Simulation summary

1. Ti2W3C2N3 [P3m1]: DFT-PBEsol DOS near E_F (about ±0.4 eV) 0.414 states/eV per atom, spin polarization near the Fermi level -0.09 %
2. Ta-Nb-V compound Ta2Nb5V5 [P2/m]: DFT-PBEsol V/N 15.8 A^3/atom
3. Ag-Cu compound Ag6Cu [I4/mmm], gold-on-silver substitution (site 1 of 3), substituted fraction x = 1/30: MACE-MPA-0 (machine-learned potential) substitution energy E_sub -0.17 eV
4. indium magnesium selenide (In8MgSe7) [Cm], close dopant pair: DFT-HSE06 computed max. energy gap near E_F 0.254 eV, computed ε(lowest unoccupied) − ε(highest occupied) 0.000 eV
5. Zn8S3Se4Te [Pm]: DFT-r2SCAN a 6.868 Å, unit-cell parameter b 3.972 Å, unit-cell parameter c 13.04 Å
6. Nb-W-Mo compound Nb2WMo6 [C2/m]: DFT-PBEsol lowest optical phonon frequency at Γ (imaginary shown as negative) 151.1 cm-1
7. Ru-Ir compound RuIr [P-6m2]: DFT-PBEsol V/N 13.7 A^3/atom
8. MgAgLa4HgSn [Pmmm]: DFT-HSE06 computed band gap 0.00 eV